formula & system & theory & remark & result \\
\hline
Si(100)-(2×1), with one H on each dimer atom & N atom (in C6H18N3V; bonded to 2 C and V; one of 3 alike) of the adsorbed product of the step Si-H* + V(NMe2)4 → Si-V(NMe2)3* + HNMe2, coverage 0.85 per nm² & PBEsol ΔSCF on r2SCAN+rVV10 geometries & not checked against measurements; the product may have lower forms & ΔE$_B$(N 1s) relative to N bound to 3 H in NH$_3$(g) -2.69 eV \\
freestanding (101)-oriented tetragonal Hf$_{0.5}$Zr$_{0.5}$O$_2$ (P42/nmc) thin film with a thickness of 6 cation layers & Miller indices w.r.t. a = 3.6, b = 3.6, c = 5.2 Å, alternating Hf/Zr planes, clean, 1 V_O and 1 Ba_Hf per 45 Å², dopants in the outermost cation plane & r2SCAN+rVV10 & not checked against measurements; the doped film is only metastable; the k-mesh can miss a band edge & ionization energy (IE) on the side nearer the dopant atoms 5.67 eV; VBM depth below the far-side vacuum level 6.91 eV; EA (surface nearest the dopants) 1.52 eV; electron affinity E$_{ea}$ of the film face away from the dopants 2.76 eV; computed energy gap (counting any surface states) 4.15 eV \\